[PBEsol] RhCuAg4 (No. 47): compression modulus = 145 GPa
[PBEsol] BaCaMg6La4 (No. 139): compression modulus = 30 GPa